Compound & Space group & System & Theory & Remark & Mean electron effective mass [electron masses] & experiment \\
\hline
MgSc$_{2}$HfO$_{6}$ & No. 148 & - & DFT-PBEsol & - & 2.50 & - \\
ordered Sn$_{0.25}$Ge$_{0.75}$O$_{2}$ & No. 12 & -1% uniaxial strain along [100] & GLLB-SC & - & 0.26 & - \\
La8O8Te3S & P4/mmm & - & DFT-PBEsol & - & 0.61 & - \\
chalcopyrite ZnSiP2 & I-42d & +1.6% biaxial strain in the (001) plane & mBJ & - & 0.41 & unstrained ZnSiP2 (I-42d): electron mass 0.11 m_e (300 K, Hall effect) \\
Zn$_{2}$Hf$_{2}$GeO$_{8}$ & No. 12 & - & DFT (r2SCAN) & - & 0.40 & - \\
Ag$_{2}$CdSiS$_{2}$Se$_{2}$ & No. 5 & -1.6% uniaxial strain along [010] & r²SCAN+D3(BJ) & - & 0.17 & - \\
Lu$_{2}$SSe$_{2}$ & No. 71 & +2% uniaxial strain along [001], other dimensions held & DFT-PBEsol & - & 0.34 & - \\
B3N2P & Fmm2 & - & vdW-DF & - & 0.47 & - \\
CsCrS$_{2}$O$_{8}$ & No. 147 & - & OFR2 & doubtful & 7.16 & - \\
Rb$_{2}$PbTe$_{2}$ & No. 72 & +1.5% biaxial strain in the (001) plane, other dimensions held & DFT-PBEsol & - & 0.91 & - \\
hexagonal diamond elemental silicon & - & - & DFT (r2SCAN) & - & 0.27 & Si (phase not stated): electron mass 0.19 m_e (lowest value of the anisotropic mass) \\
BaAl$_{2}$HfO$_{6}$ & No. 148 & - & mBEEF & - & 0.62 & - \\
strontium zincate & No. 166 & -1% biaxial strain in the (10-10) plane & DFT-PBEsol & - & 0.52 & - \\
Cs3PSeS2 & Cc & - & PBEsol+D3 & - & 0.68 & - \\
SnPb$_{7}$Se$_{4}$Te$_{4}$ & No. 6 & -0.8% biaxial strain in the (010) plane & rev-vdW-DF2 & doubtful: the gap is so narrow that the bands may be inverted & 0.13 & - \\
In$_{2}$Ga$_{4}$TeS$_{3}$Se$_{2}$ & No. 8 & +3% shear strain between [010] and [001] & r²SCAN+D3(BJ) & - & 0.27 & - \\
LiAlTiSe$_{4}$ & No. 82 & - & DFT-PBEsol & - & 0.87 & - \\
InAl$_{6}$P$_{2}$As$_{5}$ & No. 44 & on the lattice of GaAl6P2As5 & DFT (r2SCAN) & doubtful & 0.37 & - \\
NaAu$_{3}$ZrTe$_{4}$ & No. 111 & -3.6% biaxial strain in the (100) plane, other dimensions held & DFT (r2SCAN) & - & 0.67 & - \\
Li2NbVS4 & P-6m2 & - & DFT-PBEsol & doubtful: the result may have an error that comes from the set-up or the analysis & 0.85 & - \\
TiZr$_{2}$SSe$_{5}$ & No. 156 & - & SCAN+rVV10 & doubtful: the gap is so narrow that the bands may be inverted & 0.69 & - \\
Li2CdGeSe2Te2 & Fmm2 & - & DFT-PBEsol & doubtful & 0.14 & - \\
AuIF6 & R-3 & - & DFT (r2SCAN) & doubtful & 0.56 & - \\
YInS$_{3}$ & No. 36 & - & DFT (r2SCAN) & - & 0.45 & - \\